At the rev-vdW-DF2//r²SCAN+rVV10 level, the etch step Cl2(g) → Cl (on a further Si) + Cl (on the site's own Si and its neighbour H), with the surface's Si-H (the named bond) parted (the first reaction of Cl2 near the Si-H end group's bond of (*Si)(*SiH)2SiH) on Si(110):H (1 H per top Si) (lateral cell size: 1.25 nm²) (remark: not checked against measurements) shows an adsorption energy before reaction (negative if bound) of -0.22 eV and a reaction energy (from the separated reactants to the product) of -0.50 eV.